Calculated properties

When NH3 at an selenium site in freestanding monolayer 2H-WSe2 is calculated with rev-vdW-DF2 (remark: the same atoms are lower as another defect; a lower bound, as the guest's own compounds aren't counted; not checked against measurements), the formation energy in the neutral charge state in the W-rich limit, with N and H referenced to gas-phase N2 and H2, respectively is 0.97 eV and the formation energy in the neutral charge state in the Se-rich limit, with N and H referenced to gas-phase N2 and H2, respectively is 1.71 eV.